[RPBE//rev-vdW-DF2] the reaction AlH3(N(CH3)3)* → AlH2(N(CH3)3)* + H* on Mo(110) precovered with 10.7 F per nm², 1.12 nm² cell (remark: the layer rearranges into a higher form than its reference, and a lower one may exist; an adsorbed state may be short-lived; it may split as it lands; the layer has a lower arrangement that the search missed): activation barrier from the adsorbed reactant = 0.16 eV